Calculated properties

With HSE06 ΔSCF on r²SCAN+rVV10 geometries, we obtain for a surface O atom (bonded to 2 Al, and to Al of the adsorbate; level with the adsorbate-free surface's top heavy atom) beside the adsorbed product of the step O-AlMeCl* + O3 → O-AlCl(CH2-OOOH)* (earlier: AlMe2Cl monomer binds at O-H and loses Me as CH4) on hydroxylated (0001) surface of α-Al2O3 with a bridging OH density of 15.3 nm⁻² (surface concentration Γ = 0.73 nm⁻²) (remark: its lab check passed, but had no case like this; the product may have lower forms) a binding energy Eb of the oxygen 1s level with respect to the vacuum level of the surface without adsorbates (calibrated to one measured line) of 533.92 eV and an O 1s core-level shift with respect to the substrate line of -0.24 eV.

With r²SCAN ΔSCF on r²SCAN+rVV10 geometries, we obtain for a surface O atom (bonded to H and Si, and to Zn of the adsorbate; 0.1 Å above the adsorbate-free surface's top heavy atom) beside the adsorbed product of the step O-ZnCl* + H → O-Zn* + HCl (earlier: ZnCl2 binds at O-H and loses Cl as HCl) on α-cristobalite SiO2(101) with 4.9 single silanols per nm² (coverage 0.61 per nm²) (remark: its lab check passed, but had no case like this; the product may have lower forms) a binding energy Eb of the oxygen 1s level with respect to the vacuum level of the surface without adsorbates (calibrated to one measured line) of 539.49 eV, an O 1s core-level shift with respect to the substrate line of 1.52 eV, an initial-state contribution to the O 1s core-level shift relative to the substrate peak of 1.30 eV and a screening component of the substrate-referenced oxygen 1s binding-energy shift of 0.22 eV.

With r²SCAN ΔSCF on r²SCAN+rVV10 geometries, we obtain for a surface O atom (bonded to H and Hf, and to Ga of the adsorbate; donating an H bond to O; level with the adsorbate-free surface's top heavy atom) beside intact adsorbed GaCl3 on hydroxylated monoclinic HfO2(-111), with 2.3 terminal OH and 2.3 bridging OH per nm² (coverage 0.76 per nm²) (remark: its lab check passed, but had no case like this) a binding energy Eb of the oxygen 1s level with respect to the vacuum level of the surface without adsorbates (calibrated to one measured line) of 537.10 eV, an O 1s core-level shift with respect to the substrate line of 1.90 eV, an initial-state contribution to the O 1s core-level shift relative to the substrate peak of 0.90 eV and a screening component of the substrate-referenced oxygen 1s binding-energy shift of 1.00 eV.

Calculations on a surface O atom (bonded to Ru, and to Si of the adsorbate; 0.9 Å above the adsorbate-free surface's top heavy atom) beside the adsorbed product of the step Si2Cl6 → SiCl3* + SiCl3* (SiCl3 = trichlorosilyl) on Ru(0001), with a quarter layer of O in hcp hollows (2×2) (coverage 0.99 per nm²) with r²SCAN ΔSCF on r²SCAN+rVV10 geometries (remark: its lab check passed, but had no case like this; the product may have lower forms) yield a BE(O 1s) relative to the Fermi edge with single-line experimental calibration of 530.20 eV.

With HSE06 ΔSCF on r²SCAN+rVV10 geometries, we obtain for a surface O atom (bonded to 3 Y, and to Mo of the adsorbate; 0.1 Å above the adsorbate-free surface's top heavy atom) beside intact adsorbed MoO2Cl2 on clean (111) facet of bixbyite-structured Y2O3 (surface concentration Γ = 0.52 nm⁻²) (remark: its lab check passed, but had no case like this; partly dissociated, with a bond stretched by over 18%; at best metastable, as a reacted form is lower) a binding energy Eb of the oxygen 1s level with respect to the vacuum level of the surface without adsorbates (calibrated to one measured line) of 535.90 eV and an O 1s core-level shift with respect to the substrate line of 2.16 eV.

With PBEsol ΔSCF on r²SCAN+rVV10 geometries, we obtain for an O atom (bonded to C) of intact adsorbed CoCp(CO)2 on clean (101)-oriented anatase-type TiO2 surface (surface concentration Γ = 0.86 nm⁻²) (remark: its lab check passed, but had no case like this) a binding energy Eb of the oxygen 1s level with respect to the vacuum level of the surface without adsorbates (calibrated to one measured line) of 538.86 eV and an O 1s core-level shift with respect to the substrate line of 3.19 eV.

Calculations on a surface O atom (bonded to 2 Zr, and to Mg of the adsorbate; level with the adsorbate-free surface's top heavy atom) beside intact adsorbed MgCp2 on clean (-111)-oriented monoclinic ZrO2 surface (surface concentration Γ = 0.75 nm⁻²) with PBEsol ΔSCF on r²SCAN+rVV10 geometries (remark: its lab check passed, but had no case like this; partly dissociated, with a bond stretched by over 18%) yield a binding energy Eb of the oxygen 1s level with respect to the vacuum level of the surface without adsorbates (calibrated to one measured line) of 534.86 eV and an O 1s core-level shift with respect to the substrate line of -0.48 eV.

Calculations on a surface O atom (bonded to H and 2 Ga; level with the adsorbate-free surface's top heavy atom) beside reacted HF (split into F (on Ga) and H (on O)) on bare β-Ga2O3 (010) surface (surface concentration Γ = 0.73 nm⁻²) with HSE06 ΔSCF on r²SCAN+rVV10 geometries (remark: its lab check passed, but had no case like this; the surface is metastable, as it has a lower form; other products may be lower) yield a binding energy Eb of the oxygen 1s level with respect to the vacuum level of the surface without adsorbates (calibrated to one measured line) of 538.68 eV and an O 1s core-level shift with respect to the substrate line of 2.39 eV.

With PBEsol ΔSCF on r²SCAN+rVV10 geometries, we obtain for a surface O atom (bonded to H and 3 Zn; donating an H bond to O; 1.8 Å below the adsorbate-free surface's top heavy atom) beside reacted acetylacetone (enol) (split into C5H7O2 (on Zn) and H (on O)) on fluorinated ZnO(10-10) surface of wurtzite, 11.9 F per nm² (surface concentration Γ = 0.75 nm⁻²) (remark: its lab check passed, but had no case like this; the surface is metastable, as it has a lower form; other products may be lower) a binding energy Eb of the oxygen 1s level with respect to the vacuum level of the surface without adsorbates (calibrated to one measured line) of 538.39 eV and an O 1s core-level shift with respect to the substrate line of 1.20 eV.

Calculations on an O atom (in O2; bonded to O, and to As of the surface) of reacted O3 (split into O2 (on As and Ga) and O (on As and Ga)) on bare In0.5Ga0.5As (110) substrate (surface concentration Γ = 0.69 nm⁻²) with r²SCAN ΔSCF on r²SCAN+rVV10 geometries (remark: its lab check passed, but had no case like this; the alloy is an ordered stand-in; other products may be lower; less sure, as electrons probably drifted into a level that the hole pulls down) yield a binding energy Eb of the oxygen 1s level with respect to the vacuum level of the surface without adsorbates (calibrated to one measured line) of 536.55 eV.

With r²SCAN ΔSCF on r²SCAN+rVV10 geometries, we obtain for a surface O atom (bonded to H and Si, and to Al of the adsorbate; donating an H bond to O; 1.3 Å below the adsorbate-free surface's top heavy atom) beside intact adsorbed AlMe2Cl on amorphous Si2N2O terminated with 1.7 NH2, 3.4 OH and 3.4 NH per nm² (surface concentration Γ = 0.85 nm⁻²) (remark: its lab check passed, but had no case like this; one small patch, and a learned potential made the glass; the surface is metastable, as it has a lower form) a binding energy Eb of the oxygen 1s level with respect to the vacuum level of the surface without adsorbates (calibrated to one measured line) of 537.83 eV, an O 1s core-level shift with respect to the substrate line of 1.48 eV, an initial-state contribution to the O 1s core-level shift relative to the substrate peak of 1.12 eV and a screening component of the substrate-referenced oxygen 1s binding-energy shift of 0.36 eV.

Calculations on an O atom (bonded to Ru) of intact adsorbed RuO4 on unfunctionalized (0001) face of hexagonal La2O3 (surface concentration Γ = 0.83 nm⁻²) with r²SCAN ΔSCF on r²SCAN+rVV10 geometries (remark: its lab check passed, but had no case like this; a little less sure, as it converged slowly) yield a binding energy Eb of the oxygen 1s level with respect to the vacuum level of the surface without adsorbates (calibrated to one measured line) of 534.75 eV.